Computed values

alpha-cristobalite SiO$_{2}$ (101) surface carrying 4.9 × 10¹⁴ single silanols/cm², band of the torsion of OH bonded to Si (mixed with the rock of CH3 bonded to N; the higher in wavenumber of 2 such; one mode per cell) at the reacting site after the step Al-O-H* + Hf(NMe2)4 → Al-O-Hf(NMe2)3* + HNMe2 (earlier: AlMe3 monomer binds at O-H and loses Me as CH4, then H2O replaces the grafted group's Me with OH, releasing CH4 (twice)), slab model with a cell area of 1.6 nm² by r²SCAN+rVV10 (remark: such values missed their lab check in r2SCAN+rVV10; the product may have lower forms) => harmonic wavenumber 1195 cm-1
rutile SnO2 in P42/mnm, N on O's site next to Zn on Sn's site, charge +2, C1 symmetry, further mode above the host's phonon bands: the highest of 2, largest on an O with 3 Sn as neighbours by DFT (r2SCAN) => harmonic wavenumber 802 cm-1
surface-hydroxylated α-Al$_{2}$O$_{3}$(0001) with bridge-bonded OH at an areal density of 15.3 nm⁻², band of the bend of OH bonded to two Al (the higher in wavenumber of 2 such; 5 modes per cell) at the reacting site before the step O-H* + Ru(EtCp)2 → O-Ru(EtCp)* + EtCpH, slab model with a cell area of 1.4 nm² by r²SCAN+rVV10 (remark: such values missed their lab check in r2SCAN+rVV10) => harmonic wavenumber (intensity-weighted mean) 932 cm-1, harmonic wavenumber with D in place of H 699 cm-1
HfO2 in Pca21, Ti on Hf's site next to interstitial H, charge 0, C1 symmetry, local vibrational mode: the 3rd highest of 3, a bend or wag of H across its bond to O by PBEsol at r²SCAN's lattice (remark: may lie within the host's longitudinal optical band) => harmonic wavenumber 758 cm-1